formula & symmetry & theory & remark & result \\
\hline
Zr3Ti6C2N & C2/m & PET-MAD-S 1.6 (machine-learned potential) & - & transverse elastic wave velocity in the polycrystal 3.913 km s⁻¹; Debye temperature Θ$_{D}$ from the average sound velocity 518.3 K \\
Sr$_{3}$Mg$_{2}$CoO$_{6}$ & C2 & MACE-MPA-0 (machine-learned potential) & - & transverse elastic wave velocity in the polycrystal 2.796 km s⁻¹; Debye temperature Θ$_{D}$ from the average sound velocity 372.2 K \\
Hg$_{3}$PbSe$_{4}$ & P-43m & PET-OMAD-S (machine-learned potential) & - & transverse elastic wave velocity in the polycrystal 0.836 km s⁻¹; Debye temperature Θ$_{D}$ from the average sound velocity 90.09 K \\
CoRuPd4Al6 & I4/mmm & PBEsol & - & transverse elastic wave velocity in the polycrystal 3.129 km s⁻¹; Debye temperature Θ$_{D}$ from the average sound velocity 438.3 K \\
ordered RaMg$_{2}$Se$_{2.5}$S$_{0.5}$ & C2 & PET-MAD-S 1.6 (machine-learned potential) & - & transverse elastic wave velocity in the polycrystal 2.343 km s⁻¹; Debye temperature Θ$_{D}$ from the average sound velocity 258.7 K \\
Ba$_{2}$YLuO$_{5}$ & P1 & PBEsol & - & transverse elastic wave velocity in the polycrystal 2.617 km s⁻¹; Debye temperature Θ$_{D}$ from the average sound velocity 333.5 K \\
Mg$_{2}$Y$_{2}$Ag$_{3}$Au & I4mm & PET-OMAD-S (machine-learned potential) & - & transverse elastic wave velocity in the polycrystal 1.860 km s⁻¹; Debye temperature Θ$_{D}$ from the average sound velocity 227.6 K \\
AgSc2In & Pmmm & HSE06 & - & transverse elastic wave velocity in the polycrystal 2.758 km s⁻¹; Debye temperature Θ$_{D}$ from the average sound velocity 328.7 K \\
Mn$_{2}$WSi & Ama2 & MACE-MPA-0 (machine-learned potential) & - & transverse elastic wave velocity in the polycrystal 3.193 km s⁻¹; Debye temperature Θ$_{D}$ from the average sound velocity 456.3 K \\
Co$_{2}$Al$_{3}$Si & Pn-3m & PET-OMAD-S (machine-learned potential) & - & transverse elastic wave velocity in the polycrystal 3.838 km s⁻¹; Debye temperature Θ$_{D}$ from the average sound velocity 529.1 K \\
Li$_{2}$PbBr$_{4}$ & C2/m & PBEsol & doubtful: two programs disagree under PBEsol & transverse elastic wave velocity in the polycrystal 0.978 km s⁻¹ \\
ordered Ta$_{1.5}$Nb$_{2.5}$Pt & Amm2 & MACE-MPA-0 (machine-learned potential) & - & transverse elastic wave velocity in the polycrystal 2.024 km s⁻¹; Debye temperature Θ$_{D}$ from the average sound velocity 261.1 K \\
CuNO$_{3}$ (copper(I) nitrate) & R-3c & PBEsol & - & transverse elastic wave velocity in the polycrystal 2.119 km s⁻¹; Debye temperature Θ$_{D}$ from the average sound velocity 333.6 K \\
CdMg2SO2 & Cm & PBEsol & - & transverse elastic wave velocity in the polycrystal 2.299 km s⁻¹; Debye temperature Θ$_{D}$ from the average sound velocity 308.4 K \\
Cs$_{2}$Rb$_{3}$AgO$_{2}$Te & Pmm2 & MACE-MPA-0 (machine-learned potential) & - & transverse elastic wave velocity in the polycrystal 1.461 km s⁻¹; Debye temperature Θ$_{D}$ from the average sound velocity 145.6 K \\
Mg$_{3}$Te$_{2}$S & Cc & PBEsol & - & transverse elastic wave velocity in the polycrystal 1.984 km s⁻¹; Debye temperature Θ$_{D}$ from the average sound velocity 215.8 K \\
ZrMn$_{3}$CoCu & R3m & SevenNet-l3i5 (machine-learned potential) & - & transverse elastic wave velocity in the polycrystal 2.259 km s⁻¹; Debye temperature Θ$_{D}$ from the average sound velocity 323.8 K \\
ordered Zn$_{0.25}$Cd$_{0.75}$Se$_{0.25}$Te$_{0.75}$ & Pmm2 & LDA & - & transverse elastic wave velocity in the polycrystal 1.708 km s⁻¹; Debye temperature Θ$_{D}$ from the average sound velocity 183.2 K \\
ordered Al$_{0.5}$Ga$_{0.5}$N & Pmc2$_{1}$ & r2SCAN & - & transverse elastic wave velocity in the polycrystal 5.056 km s⁻¹; Debye temperature Θ$_{D}$ from the average sound velocity 753.7 K \\
Rb$_{2}$LaBiTeS$_{3}$ & Pm & PET-OMAD-S (machine-learned potential) & - & transverse elastic wave velocity in the polycrystal 1.839 km s⁻¹; Debye temperature Θ$_{D}$ from the average sound velocity 193.1 K \\
Mg$_{2}$Ta$_{2}$O$_{7}$ & C2/m & PBEsol & - & transverse elastic wave velocity in the polycrystal 2.358 km s⁻¹; Debye temperature Θ$_{D}$ from the average sound velocity 331.7 K \\
Cu2InGaSe2S2 & Fmm2 & PET-OMat-S (machine-learned potential) & - & transverse elastic wave velocity in the polycrystal 2.297 km s⁻¹; Debye temperature Θ$_{D}$ from the average sound velocity 272.9 K \\
Cd3HgZn2Se6 & P1 & MACE-MPA-0 (machine-learned potential) & - & transverse elastic wave velocity in the polycrystal 1.673 km s⁻¹; Debye temperature Θ$_{D}$ from the average sound velocity 184.1 K \\
Au$_{3}$CuAg$_{2}$ & C2/m & EAM (force field) & - & transverse elastic wave velocity in the polycrystal 1.562 km s⁻¹; Debye temperature Θ$_{D}$ from the average sound velocity 208.3 K \\
L10 titanium aluminide & - & PBEsol & - & transverse elastic wave velocity in the polycrystal 4.244 km s⁻¹; Debye temperature Θ$_{D}$ from the average sound velocity 559.7 K \\
B6NP5 & P3m1 & PBEsol & - & transverse elastic wave velocity in the polycrystal 6.769 km s⁻¹; Debye temperature Θ$_{D}$ from the average sound velocity 1011 K \\
Ba$_{4}$Ga$_{4}$AlSi$_{3}$ & I-42m & MACE-MPA-0 (machine-learned potential) & - & transverse elastic wave velocity in the polycrystal 1.812 km s⁻¹; Debye temperature Θ$_{D}$ from the average sound velocity 199.4 K \\
Pb₂CdSeSTe & Cm, No. 8 & PBEsol & - & transverse elastic wave velocity in the polycrystal 1.664 km s⁻¹; Debye temperature Θ$_{D}$ from the average sound velocity 185.4 K \\
LiAgAl$_{2}$Te$_{2}$Se$_{2}$ & C2 & PBEsol & - & transverse elastic wave velocity in the polycrystal 1.875 km s⁻¹; Debye temperature Θ$_{D}$ from the average sound velocity 211.2 K \\
CrCoNi3 & Cm & PET-OMat-S (machine-learned potential) & - & transverse elastic wave velocity in the polycrystal 3.453 km s⁻¹; Debye temperature Θ$_{D}$ from the average sound velocity 516.6 K \\
Cd$_{6}$Se$_{3}$STe$_{2}$ & C2 & Stillinger-Weber (force field) & - & transverse elastic wave velocity in the polycrystal 2.172 km s⁻¹; Debye temperature Θ$_{D}$ from the average sound velocity 233.8 K \\
ZrWSn$_{2}$Se$_{4}$S$_{4}$ & P-1 & PBEsol & - & transverse elastic wave velocity in the polycrystal 1.884 km s⁻¹; Debye temperature Θ$_{D}$ from the average sound velocity 215.7 K \\